DFT results

r2SCAN meta-GGA gives Pt$_{3}$Pd$_{9}$Hf$_{2}$Sc$_{2}$ [Cm] an average volume per atom of 15.8 Å³ per atom.
BEEF-vdW predicts that L10 RhV has a computed band-gap energy of 0.00 eV.
PET-MAD-S 1.6 (machine-learned potential) gives ScHfPb [P4/nmm] a minimum optical phonon frequency ω$_{min}$ at the Γ point (imaginary modes negative) of 58.89 cm⁻¹.
HSE06+D3(BJ) predicts that VZr2SSe5 [Cm] has a computed band-gap energy of 0.00 eV.